crystal, case, functional, remark, result
the gas-phase reaction Ga(tBu)3 + NH3 → Ga(tBu)2(NH2) + isobutane, -, ωB97M(2)//PBE0-D3(BJ), not checked against measurements; the barrier from the reactants' complex may be much higher, "one-step enthalpic barrier at 298 K, measured from the isolated reactants 65.3 kJ mol⁻¹"
the gas-phase reaction GeH3(NEtMe) → GeH2 + HNEtMe, -, CCSD(T)//PBE0-D3(BJ), not checked against measurements, Δ‡H at 298 K (one step) 213.2 kJ mol⁻¹
gas-phase reaction MoHCl3(NCMe)2 → MoCl2(NCMe)2 + HCl, NCMe: acetonitrile, r2SCAN-D4//PBE0-D3(BJ), not checked against measurements; the products need a change of spin, Δ‡H at 298 K (one step) 129.6 kJ mol⁻¹
gas-phase reaction Ru(tmm)(CO)2 + Si(OH)3(Si(OH)3) → Ru(Si(OH)3)2(tmm)(CO)2, "second reactant: a molecular model of an oxygen vacancy, which is an Si-Si bond; surface modeled: silica; tmm: trimethylenemethane", PBE0-D3(BJ)//ωB97X-D3(BJ), not checked against measurements, ΔH‡(298 K) relative to separated reactants on the singlet surface -26.9 kJ mol⁻¹
gas-phase reaction Si(vinyl)Cl3 → SiHCl3 + C2H2, -, ωB97M-V//PBE0-D3(BJ), not checked against measurements, Δ‡H at 298 K (one step) 376.1 kJ mol⁻¹; single-step barrier height in Gibbs free energy at 298 K and 1 bar 378 kJ mol⁻¹; single-step barrier height in Gibbs free energy at 500 K and 1 bar 378 kJ mol⁻¹; single-step barrier height in Gibbs free energy at 700 K and 1 bar 378 kJ mol⁻¹
gas-phase abstraction Rh(C2H4)2(acac) + H → Rh(CH3C(O)CHC(CH2)O)(C2H4)2 + H2, acac: acetylacetonate, ωB97M-V//ωB97X-D3(BJ), this method missed its lab check on activation energies, activation enthalpy at 298 K relative to the separated reactants on the doublet surface 29.6 kJ mol⁻¹
gas-phase reaction Ru(tmm)(CO)2 + HOSiH2OSiH2OH → RuH(OSiH2OSiH2OH)(tmm)(CO)2, second reactant: a molecular model of a pair of neighbouring silanols; surface modeled: silica; tmm: trimethylenemethane, r2SCAN-D4//ωB97X-D3(BJ), "not checked against measurements; a proton relay through the neighboring OH wasn't searched, and can be far lower", "Δ‡H at 298 K (triplet PES, referenced to separated reactants) 181.1 kJ mol⁻¹"
gas-phase reaction Si2Cl6 + NH3 → SiCl3(NH2) + SiHCl3, -, r2SCAN-D4//PBE0-D3(BJ), not checked against measurements; the barrier from the reactants' complex may be much higher, "one-step enthalpic barrier at 298 K, measured from the isolated reactants 125.1 kJ mol⁻¹"
gas-phase reaction Si(CH3)3(N(CH3)2) + SiF(OH)(OSiH3)2 → Si(CH3)3(OSiF(OSiH3)2) + HN(CH3)2, second reactant: a molecular model of a silanol beside a fluoride; surface modeled: silica, ωB97M-V//ωB97X-D3(BJ), not checked against measurements, ΔH‡(298 K) relative to separated reactants on the singlet surface 13.6 kJ mol⁻¹
gas-phase reaction WF6 + cyclo[NHSiH2NHSiH2] → W(cyclo[NSiH2NHSiH2])F5 + HF, second reactant: a molecular model of a silazane ring of two Si; surface modeled: silicon nitride, PW6B95-D3(BJ)//ωB97X-D3(BJ), not checked against measurements; a structure keeps a stray imaginary mode, ΔH‡(298 K) relative to separated reactants on the singlet surface 79.5 kJ mol⁻¹
gas-phase reaction ZrCl3(NEt2) → ZrCl3(NHEt) + C2H4, -, CCSD(T)//PBE0-D3(BJ), not checked against measurements, Δ‡H at 298 K (one step) 304.4 kJ mol⁻¹
vapor-phase conversion of RhCl3 into RhH(NH2)Cl3 via NH3 oxidative addition, -, ωB97M-V//ωB97X-D3(BJ), this method missed its lab check on activation energies; a ground state's spin is unsure, "Δ‡H at 298 K (triplet PES, referenced to separated reactants) 75.6 kJ mol⁻¹"
gas-phase reaction NiF2 + H2 → NiHF + HF, -, PBE0-D3(BJ), not checked against measurements; the saddle lies below the separated products; oxidative addition wasn't searched, "one-step enthalpic barrier at 298 K, measured from the isolated reactants 67.0 kJ mol⁻¹; S(TS) − ΣS(separated reactants) at 298 K and 1 bar, one step -89 J/(mol K)"
gas-phase reaction AlMe2Et → AlHMe2 + C2H4, -, CCSD(T)//PBE0-D3(BJ), the same calculation in ωB97M-V missed its lab check, Δ‡H at 298 K (one step) 131.8 kJ mol⁻¹
gas-phase reaction InH2(iPr) → InH + C3H8, -, ωB97M(2)//ωB97M-V, not checked against measurements; a structure keeps a stray imaginary mode; a lower saddle may have been missed, Δ‡H at 298 K (one step) 230.6 kJ mol⁻¹
gas-phase reaction HfCl4 + Si(OCH3)(OSiH3)3 → Hf(CH3O)Cl3 + SiCl(OSiH3)3, second reactant: a molecular model of a methoxy group; surface modeled: silica, r2SCAN-D4//ωB97X-D3(BJ), "not checked against measurements; the saddle lies below the separated products; another of the model's groups binds in the highest saddle, which may lie too low", ΔH‡(298 K) relative to separated reactants on the singlet surface 8.9 kJ mol⁻¹
TaF5 + N2H4 → Ta(NH2NH)F4 + HF (gas-phase protonolysis), -, r2SCAN-D4//ωB97X-D3(BJ), the same calculation in ωB97M-V missed its lab check on activation energies; the saddle lies below the separated products, ΔH‡(298 K) relative to separated reactants on the singlet surface 1.1 kJ mol⁻¹
gas-phase reaction ZrCp(OiPr)3 → ZrCpH(OiPr)2 + Me2CO, -, ωB97M(2)//PBE0-D3(BJ), not checked against measurements; the saddle lies below the separated products, Δ‡H at 298 K (one step) 193.2 kJ mol⁻¹
gas-phase protolysis Rh(acac)3 + HCl → Rh(acac)2Cl + Hacac, "Hacac: acetylacetone (enol), acac: acetylacetonate", ωB97M-V//ωB97X-D3(BJ), this method missed its lab check on activation energies, ΔH‡(298 K) relative to separated reactants on the singlet surface 92.1 kJ mol⁻¹
the gas-phase reaction Si(CH3)3(OCH3) + SiH3NHSiH3 → Si(CH3)3(N(SiH3)2) + CH3OH, second reactant: a molecular model of an imide bridge; surface modeled: silicon nitride, r2SCAN-D4//ωB97X-D3(BJ), not checked against measurements, ΔH‡(298 K) relative to separated reactants on the singlet surface 149.1 kJ mol⁻¹
gas-phase reaction Hf(NMe2)4 + NH3 → Hf(NH2)(NMe2)3 + HNMe2, -, ωB97M-V//PBE0-D3(BJ), not checked against measurements; the barrier from the reactants' complex may be much higher, "one-step enthalpic barrier at 298 K, measured from the isolated reactants 8.7 kJ mol⁻¹; one-step Gibbs free energy barrier at 298 K and 1 bar relative to the separated reactants 61 kJ mol⁻¹; one-step Gibbs free energy barrier at 500 K and 1 bar relative to the separated reactants 95 kJ mol⁻¹; one-step Gibbs free energy barrier at 700 K and 1 bar relative to the separated reactants 127 kJ mol⁻¹"
gas-phase reaction HfCp(NMe2)3 + NH3 → HfCp(NH2)(NMe2)2 + HNMe2, -, ωB97M(2)//PBE0-D3(BJ), not checked against measurements; the barrier from the reactants' complex may be much higher, "one-step enthalpic barrier at 298 K, measured from the isolated reactants 30.0 kJ mol⁻¹"
gas-phase reaction Ir(acac)(chd) + H2 → IrH(chd) + Hacac, "acac: acetylacetonato, chd: 1,3-cyclohexadiene", ωB97M(2)//ωB97M-V, not checked against measurements; the saddle lies below the separated products; oxidative addition wasn't searched, "one-step enthalpic barrier at 298 K, measured from the isolated reactants 115.0 kJ mol⁻¹"
gas-phase reaction Zn(nPr)2 → ZnH(nPr) + propene, -, ωB97M-V//PBE0-D3(BJ), not checked against measurements, Δ‡H at 298 K (one step) 178.9 kJ mol⁻¹; single-step barrier height in Gibbs free energy at 298 K and 1 bar 180 kJ mol⁻¹; single-step barrier height in Gibbs free energy at 500 K and 1 bar 180 kJ mol⁻¹; single-step barrier height in Gibbs free energy at 700 K and 1 bar 179 kJ mol⁻¹